Computed values

DFT-r2SCAN predicts that Al2SnGeSe3S (#8) (remark: doubtful: the cell and its end members may not have kept one structure) has an E_mix (ref. Al2Sn2Se3S and Al2Ge2Se3S, both Fmm2) of -1.880 meV per atom.